crystal  space group  system  functional  remark  result
4H-CSi  -  S_C-Ga_Si complex, 4H polytype, charge 0, spin 1/2, on the hexagonal site of C and the hexagonal site of Si, about C1 symmetry, nucleus: C with 4 Si at 1.84 to 1.89 Å, 1.84 Å from the atom with the most spin  DD-PBE0 on HSE06 geometries  may not be the lowest state of this charge; the cell is far too small for this state; sensitive to the k-mesh  net spin on the atom (in its Voronoi cell) 0.015 electrons
HfZrO4  Pc  Al on Zr's site next to Si on Hf's site, polar orthorhombic phase, Hf and Zr in alternate (001) planes, charge 0, spin 1/2, about C1 symmetry, nucleus: Hf with 7 O at 2.00 to 2.74 Å, 2.74 Å from the atom with the most spin  PBEsol on HSE06 geometries  a lower, rearranged state exists  net spin on the atom (in its Voronoi cell) -0.002 electrons
monoclinic HfO₂  -  Nb_Hf-Ba_Hf complex, charge -2, spin 1/2, about C1 symmetry, nucleus: Hf with 7 O at 2.05 to 2.23 Å, 3.37 Å from the atom with the most spin  r2SCAN on HSE06 geometries  -  net spin on the atom (in its Voronoi cell) 0.007 electrons
HfSiO4  I41/amd  Si on Hf's site next to Ti on Hf's site, charge -1, spin 1/2, about Cs symmetry, nucleus: Si with 4 O at 1.63 to 1.65 Å, 3.12 Å from the atom with the most spin  r2SCAN on HSE06 geometries  -  net spin on the atom (in its Voronoi cell) 0.001 electrons
diamond cubic Si  -  Mnᵢ-Ga_Si complex, charge 0, spin 2, about Cs symmetry, nucleus: Si with 4 Si at 2.33 to 2.36 Å, 4.82 Å from the atom with the most spin, mean of 2 alike  HSE  -  net spin on the atom (in its Voronoi cell) 0.015 electrons; net s spin on the atom (in its PAW sphere) 0.002 electrons; net p spin on the atom (in its PAW sphere) 0.008 electrons
β-N₄Si₃  -  point defect Pb_Si, charge -1, spin 1/2, about Cs symmetry, nucleus: Si with 4 N at 1.65 to 1.76 Å, 3.04 Å from the atom with the most spin, mean of 2 alike  r2SCAN on HSE06 geometries  this charge is never the stable one  net spin on the atom (in its Voronoi cell) 0.003 electrons
rutile O₂Ti  P4₂/mnm, no. 136  Hᵢ-Al_Ti complex, charge +1, spin 1/2, about C1 symmetry, nucleus: O with 2 Ti at 1.85 to 2.06 Å and 1 Al at 1.95 Å, 2.68 Å from the atom with the most spin  r2SCAN on HSE06 geometries  -  net spin on the atom (in its Voronoi cell) 0.031 electrons
baddeleyite (O₂Zr)  -  point defect Fe_Zr, charge -2, spin 2, about C1 symmetry, nucleus: Zr with 7 O at 1.96 to 2.34 Å, 3.87 Å from the atom with the most spin  HSE  -  net spin on the atom (in its Voronoi cell) 0.005 electrons; net s spin on the atom (in its PAW sphere) 0.001 electrons; net d spin on the atom (in its PAW sphere) 0.004 electrons
zincblende AsGa  F-43m, no. 216  Si_As-Ga_As complex, charge +1, spin 1, about Cs symmetry, nucleus: As with 4 Ga at 2.42 to 2.47 Å, 4.03 Å from the atom with the most spin, mean of 2 alike  PBEsol on HSE06 geometries  the ground state is unsure; a mean over unlike nuclei or directions; not a gapped ground state in this method  net spin on the atom (in its Voronoi cell) 0.053 electrons
zincblende GaP  F-43m, no. 216  point defect Ta_Ga, charge 0, spin 1, about Td symmetry, nucleus: Ta with 4 P at 2.42 to 2.43 Å, part of the defect and with the most spin  PBEsol on HSE06 geometries  -  net spin on the atom (in its Voronoi cell) 1.190 electrons
wurtzite AlN  P63mc  Li on Al's site next to S on N's site, charge +1, spin 1, about Cs symmetry, nucleus: S with 3 Al at 2.22 to 2.25 Å and 1 Li at 2.27 Å, part of the defect, 3.03 Å from the atom with the most spin  DD-PBE0 on HSE06 geometries  -  net spin on the atom (in its Voronoi cell) 0.115 electrons
hexagonal La₂O₃  -  V_O-Sr_La complex, charge 0, spin 1/2, on the O site with 6 La at a mean 2.73 Å, about Cs symmetry, nucleus: La with 7 O at 2.35 to 2.73 Å, 5.52 Å from the atom with the most spin  HSE  -  net spin on the atom (in its Voronoi cell) 0.001 electrons
BN  F-43m  Co on B's site, charge +1, spin 1/2, about Cs symmetry, nucleus: Co with 4 N at 1.74 to 1.75 Å, part of the defect and with the most spin  HSE  -  net spin on the atom (in its Voronoi cell) 0.850 electrons; net s spin on the atom (in its PAW sphere) 0.003 electrons; net p spin on the atom (in its PAW sphere) 0.071 electrons; net d spin on the atom (in its PAW sphere) 0.760 electrons
zincblende InP  F-43m, no. 216  Hᵢ-B_In complex, charge 0, spin 1/2, about C3v symmetry, nucleus: In with 4 P at 2.56 to 2.57 Å, 10.76 Å from the atom with the most spin, mean of 3 alike  HSE  this charge is never the stable one  net spin on the atom (in its Voronoi cell) 0.001 electrons
Ge-I  -  V_Ge-Sb_Ge complex, at the measured lattice, charge 0, spin 1/2, about Cs symmetry, nucleus: Ge with 3 Ge at 2.47 Å, with the most spin  r2SCAN on HSE06 geometries  -  net spin on the atom (in its Voronoi cell) 0.417 electrons
bixbyite In₂O₃  -  V_In-Mo_In complex, charge +1, spin 1/2, on the In site with 6 O at a mean 2.18 Å and the In site with 6 O at a mean 2.19 Å, about C1 symmetry, nucleus: In with 6 O at 2.11 to 2.27 Å, 2.22 Å from the atom with the most spin  DD-PBE0 on HSE06 geometries  this charge is never the stable one  net spin on the atom (in its Voronoi cell) -0.006 electrons